Calculated properties

r2SCAN run on 180° domain wall on (010) in polar orthorhombic (Pca21) ZrO2, tetragonal distortion pattern preserved, polar layers offset by half a unit cell, strain perpendicular to the polar axis of +3% along a and 0% along b (remark: not checked against measurements) finished: wall energy = 207.1 mJ/m², barrier for the whole wall to move one step (with oxygen staying in its cation tetrahedron) = 6.4 mJ/m², change in polarization across the wall (with oxygen staying in its cation tetrahedron) = 86.1 μC/cm²